First-principles data

## VAu2N (space group I4/mmm)
r2SCAN meta-GGA results
remark: the magnetic order is undecided
magnetization M: 0.00 μB/atom

## ZnHfRuO6 (space group P2/c)
r2SCAN meta-GGA results
magnetization M: 0.00 μB/atom

## AuSbO2 (space group P1)
r2SCAN+rVV10 results
magnetization M: 0.00 μB/atom

## GaTiN (space group Cmce)
r2SCAN meta-GGA results
magnetization M: 0.00 μB/atom

## Pd2InSb (space group Pmn2_1)
r2SCAN meta-GGA results
magnetization M: 0.00 μB/atom

## LaBi3O6 (space group I4/mmm)
r2SCAN+rVV10 results
magnetization M: 0.00 μB/atom

## La2FeTiAsN3 (space group P4/nmm)
r2SCAN meta-GGA results
magnetization M: 0.00 μB/atom

## Be13Si3B6C2 (space group P1)
r2SCAN meta-GGA results
magnetization M: 0.00 μB/atom

## CsScO2 (space group I-42d)
r2SCAN meta-GGA results
magnetization M: 0.00 μB/atom

## Gd2SnO4 (space group P2_1/c)
r2SCAN+rVV10 results
magnetization M: 0.00 μB/atom

## NiAs-type FeS (space group P63/mmc)
r2SCAN+rVV10 results
magnetization M: 0.00 μB/atom

## NbFe2 (space group I4/mmm)
r2SCAN+rVV10 results
magnetization M: 1.24 μB/atom